DFT results

Formula & Space group & Case & Theory & Remark & Result \\
\hline
Pb6S4SeTe & Cm & neutral Te-on-S antisite (site 2 of 4), 36-atom cell, from the pure elements & mBEEF & doubtful: it includes the strain energy of another functional's geometry & formation energy 0.61 eV \\
V2FePt6 & P-62m & (10-10) surface, 6.4 Å film & PBEsol+DMFT & not the ground state & largest lasting moment of a d shell in the paramagnet 2.830 μB; largest instantaneous moment of a d shell 2.970 μB \\
Hf$_2$NiC & #63 & - & BLYP & doubtful: it includes the strain energy of another functional's geometry & formation energy -0.79 eV per atom \\
BaGa3Si & I4mm & - & r²SCAN & - & density of states within about 0.4 eV of the Fermi level 0.230 states/eV per atom \\